Calculated properties

At the r2SCAN+rVV10 level, tetragonal ordered Cd0.5Zn0.5SnSb2 (space group I-4) (at 600 kelvin) shows a lattice thermal conductivity (κ_l) along [100] of 3.1 W/m-K, a κ_ph ∥ b of 3.1 W/m-K and a lattice thermal conductivity along the c axis of 3.0 W/m-K.